First-principles data

Calculations on Mn substituting for Al in purple plague (AuAl2) in Fm-3m (1 in 16) with DFT-r2SCAN yield a cell length a of 6.017 angstrom, an avg. dopant–NN distance (4 neighbors) of 2.651 angstrom and a change in average atomic volume of 0.585 %.

With DFT-HSE06, we obtain for the (11-20) surface of Ti4SnBiN2 in P-6m2 (6.4 Å film) a computed electronic band gap of 0.0 eV.

Measurements on YScO3 (phase not stated) find a band gap of 5.8 eV (film, co-sputtered on Ge). Calculations on La substituting for Sc (site 2 of 2) in YScO3 in R3 (1 in 8) with DFT-HSE06 yield a computed largest gap near E_F of 5.992 eV and a computed electronic gap between occupied and empty levels of 5.992 eV.

Calculations on a neutral N vacancy (VN) (next to 3 Ga, 1 Sc and 2 Y) in Ga₂ScYN₄ in #10 (32 atoms per supercell) with DFT-PBEsol (remark: doubtful: the moment doesn't fit the electron count, so bands are partly filled on this k-mesh) yield a cell spin magnetic moment of 0.688 μ_B and a maximum local spin moment of 0.067 μ_B.